DFT results

Compound  Space group  Case  Theory  Remark  Result
SiO2(101) (α-cristobalite, 4.9 single silanols/nm²)  -  band of the Si-O stretch of OH bonded to Si (mixed with the motion of the slab's own bonds; bend of OH bonded to Si; the higher in wavenumber of 2 such; 2 modes per cell) at the reacting site after the step O-H* + SiMe2(NMe2)2 → O-SiMe2(NMe2)* + HNMe2, 1.6 nm² per periodic cell  rev-vdW-DF2  not checked against measurements; the product may have lower forms  infrared intensity (per cell, field normal to the surface) 69 km/mol
decomposition of adsorbed AlH(hfac) to adsorbed AlH and adsorbed hfac on Cu(111)  -  hfac: hexafluoroacetylacetonate  r2SCAN+rVV10//rev-vdW-DF2  this method puts whole depositions too far uphill  reaction energy (each species adsorbed separately) 1.71 eV
clean (111) surface of iridium  -  band of the bend of CH bonded to two C and Pt (mixed with the C-C stretch of CH bonded to two C and Pt; the highest in wavenumber of 4 such; one mode per cell) at the reacting site after the step Pt(MeCp)Me3 → C9H15Pt* + H* (Pt(MeCp)Me3 dissociates at a C-H bond of the ring's methyl), 1.0 nm² per periodic cell  r2SCAN+rVV10  the product may have lower forms  share of the named motion in the band 63 %
Si(111)-(2×2) in the adatom/rest-atom reconstruction, adsorbate-free  -  etch step F2(g) → 2 F (each on 1 Si) (F2 breaking its F-F bond), 1.54 nm² slab cell  r2SCAN+rVV10  -  zero-point correction to the reaction energy (from the separated reactants to the product) 0.10 eV
near-interface O vacancy in SiO2/Ge(001)  -  within a-SiO2, 2.8 Å beyond interface 2, first shell of 2 Si  DFT-HSE06  one site in one model; shallow levels aren't counted  stable charge across the gap of Ge 0.00 e
reaction Ru(hfac)2(CO)2* → Ru(hfac)2(CO)* + CO* on Ru(0001) precovered with 13.2 Al per nm²  -  1.59 nm² cell, hfac: hexafluoroacetylacetonate  rev-vdW-DF2  the surface itself rearranges; the search may have missed a lower arrangement of the layer  Ru-C distance in the transition state (breaking bond) 2.66 Å; magnitude of the transition state's imaginary frequency (rigid slab) 30 cm-1; net Bader charge on the adsorbate in the transition state -3.95 e; zero-point correction to the forward barrier -0.01 eV
vacancy on the Si site near the interface of SiO2 on the polar faces of 4H-polytype SiC, model 3  -  distance 3.2 Å into the 4H-SiC layer from interface 1, 4H-SiC Si-face (0001) / SiO2, site with 4 bonds to C  DFT-HSE06  one site in one model; the defect moves or rebonds away from this site; a broken-symmetry spin state  net spin moment (charge state 0) 0.00 μB; shortest distance across the vacancy, C-C (charge state 0) 1.55 Å; largest Hirshfeld spin of one atom, on C (charge state 0) -0.47 μB
Rh(acac)3* -> Rh(acac)2* + acac* on Rh(211), acac precoverage 1.1 per nm²  -  1.78 nm² cell, acac: acetylacetonate  r2SCAN+rVV10//rev-vdW-DF2  the same calculation in rev-vdW-DF2 missed its lab check on clean surfaces' barriers; any barrier to entering the layer is left out; DFT didn't follow the whole path; the slab's lower magnetic state isn't used  energy of the transition state relative to the gas-phase reactant -1.93 eV
bare AlN(10-10) surface  -  ordered monolayer of the phosphonic acid C7H9O3P (R-PO(OH)2 → RPO3H* + H*, R = benzyl, H* on a surface anion), Γ = 4.32 molecules nm⁻², 2/cell  r2SCAN+rVV10 on rev-vdW-DF2 geometries  this kind of calculation missed its lab check; such changes were mostly too negative; protons moved, so the layer isn't quite the equation's product; the molecules pull a cation off the surface, and may etch it  change in work function on coating (the step in the vacuum level, with no band bending) 0.31 eV
amorphous-phase TiO2  -  reaction Ti-O + CH3OH → Ti-OCH3 + H-O of one molecule with one Ti-O bond, bond selected as typical, Ti–O distance 1.97 Å, first shell of 6 O for the attacked Ti and 3 Ti for the leaving O, Ti–O–Ti angles involving the bond 102°, 145°  r2SCAN+rVV10  a learned potential made the glass; other bonds change too  zero-point correction to the energy of the molecule beside the bond before it reacts (relative to the free gas and the empty glass) 0.11 eV
a single Ta adatom on monolayer WS2  -  -  transition-state theory on r2SCAN+rVV10  this method missed its lab check on barriers; the adatom is metastable, as it's lower once it enters or rearranges the surface  rate per path of hopping in the easiest direction (25 °C) 9.0 s⁻¹; rate per path of hopping in the easiest direction (100 °C) 2100 s⁻¹; rate per path of hopping in the easiest direction (250 °C) 1.1e+06 s⁻¹; rate per path of hopping in the easiest direction (400 °C) 3.5e+07 s⁻¹
reaction Ni(tmeda)(CH3)Cl* → Ni(tmeda)Cl* + CH3* on Al-terminated NiAl(100)  -  tmeda: tetramethylethylenediamine  harmonic transition-state theory on optB88-vdW//rev-vdW-DF2  the same calculation in rev-vdW-DF2 missed its lab check on barriers; a bond is so stretched that an adsorbate may be little more than its pieces; the saddle has no imaginary mode on a rigid slab  log10 of the forward rate constant in s⁻¹ (200 °C) 9.1; log10 of the forward rate constant in s⁻¹ (300 °C) 9.7; log10 of the forward rate constant in s⁻¹ (400 °C) 10.1
alpha-Al2O3  R-3c  Mg on Al's site next to Zn on Al's site, charge +1, spin 3/2, about C1 symmetry, nucleus: Zn with 5 O at 1.90 to 2.07 Å, part of the defect, 5.62 Å from the atom with the most spin  r2SCAN on HSE06 geometries  -  quadrupole coupling eQVzz/h of ⁶⁷Zn -12.6 MHz; net spin on the atom (in its Voronoi cell) 0.176 electrons
short-circuited Rh(001)/PbTiO3(001)/Rh(001) capacitor with a tetragonal P4mm film  -  film of 16 cation layers, bottom termination TiO2, top termination PbO, face-centred cubic Rh electrodes matched to the film lattice, ideal abrupt interfaces, single-domain, P directed toward the bottom interface  r2SCAN+rVV10  not checked against measurements; carriers spilled into the film in r2SCAN+rVV10, so barriers and fields reflect a pinned band edge, not the interface  out-of-plane polarization in the film's middle as a share of the bulk's 71 %
missing In atom near the Al2O3/InP(001) interface, In-terminated on the InP side  -  interface 1 (Al2O3 on the upper cation-terminated (001) face of InP), 6.5 Å into InP, bonded to 4 P  TASK  one site in one model; a metastable level in HSE06; the same calculation in HSE06 missed its lab check  transition level above valence band of InP (-2/-3) 0.89 eV
hydrolytic Zr–N bond scission by H2O in aqueous solution (oxidised zirconium nitride surface modelled as a ZrF3-NH2 cluster)  -  +3 explicit H2O, pure H2O, hydrolysis  ωB97M-V/SMD//B3LYP-D4  this method missed its lab check; the metal has fewer neighbors than in many solids, so may react far more easily than its film; the metal may hold too few waters; ωB97M-V's barriers on metals are below measured ones  Gibbs energy barrier at 25 °C (largest rise from the reactants or any minimum reached first) 45.9 kJ/mol; log10 of the Eyring rate per bond in s⁻¹ (25 °C, in pure water) 4.8